Computed values

WMoSe$_4$ (#59) was studied in GFN1-xTB (tight binding), where its volume equals 19.3 A^3/atom.
ScBi2GaO6 (R3) was studied in PBEsol, where its volume equals 12.8 A^3/atom.